Simulation summary

crystal	case	functional	remark	result
Zr(NEt2)4 adsorbed on α-cristobalite SiO2(101) with 4.9 single silanols per nm²	coverage 0.61 per nm², intact	rev-vdW-DF2//r2SCAN+rVV10	the same calculation in r2SCAN+rVV10 missed its lab check; at best metastable, as a reacted form is lower in r2SCAN+rVV10	energy of adsorption, negative when adsorption is favorable -0.98 eV
NMe3 adsorbed on hydroxylated monoclinic HfO2(-111), with 2.3 terminal OH and 2.3 bridging OH per nm²	coverage 0.76 per nm², intact	ωB97M-V//r2SCAN+rVV10	not checked against measurements	energy of adsorption, negative when adsorption is favorable -1.52 eV
CO adsorbed on the Mo(111) surface	-	optB88-vdW//rev-vdW-DF2	the same calculation in rev-vdW-DF2 missed its lab check	E_ad (negative = bound) -1.92 eV; formation energy referenced to gas-phase CH₄, H₂O and H₂ 0.71 eV
HCl/β-Si₃N₄(0001) with 6.0 NH₂ and 6.0 NH per nm²	coverage 0.67 per nm², intact	RPA+rSE@PBEsol//r2SCAN+rVV10	not checked against measurements; at best metastable, as a reacted form is lower in r2SCAN+rVV10	energy of adsorption, negative when adsorption is favorable -0.13 eV
MgCp2 adsorbed on bare Si(100), with buckled dimers (p(2×2))	coverage 0.85 per nm², intact	RPBE-D3//r2SCAN+rVV10	the same calculation in r2SCAN+rVV10 missed its lab check; partly dissociated, with a bond stretched by over 18%	energy of adsorption, negative when adsorption is favorable -1.89 eV
atomic O adsorbed on a-Al₂O₃ with 7.2 OH nm⁻²	coverage 0.90 per nm²	HSE06-D3//r2SCAN+rVV10	not checked against measurements; one small patch, and a learned potential made the glass; the surface is metastable, as it has a lower form; at best metastable, as a reacted form is lower in r2SCAN+rVV10; a bond of the surface opens	energy of adsorption, negative when adsorption is favorable -1.61 eV; binding energy relative to ½ O₂ (negative = more stable than ½ O₂) 1.11 eV